| formula | symmetry | system | theory | remark | result |
|---|---|---|---|---|---|
| BaO4Br2 | Ccce | - | r2SCAN | - | unit cell dimension a 6.411 angstrom; unit-cell edge length b 13.46 angstrom; unit cell dimension c 6.276 angstrom; crystallographic density D_x 4.430 g/cm3; mean distance to the closest neighbouring atom 1.878 angstrom; mean nearest-neighbour (NN) distance of bromine for a coordination number of 2 1.729 angstrom |
| CoInSi | P21/m | (010) biaxial strain, ε = +3% | HSE06 | - | DOS within ~0.2 eV of E_F 0.417 states/eV per atom; total energy per atom referenced to zero strain 16.18 meV atom⁻¹; average of the two in-plane principal stresses (tension taken as positive) 5.436 GPa |
| In3AlP3Sb | Pmm2 | (100) biaxial strain, ε = +1% | revTPSS | - | volume per atom 26.9 Å3/atom |
| ThTeF2 | Pmmn | - | PET-OMat-S (machine-learned potential) | without LO-TO splitting | maximum zone-center phonon frequency (no LO-TO splitting) 366 cm-1 |